First-principles data

Compound  Space group  Case  Method  Distance of the Al atom from the lattice site, charge +1 [Å]
Pb2ZrTiO6  R3m  Al on Ti's site  hybrid DFT (HSE06)  0.15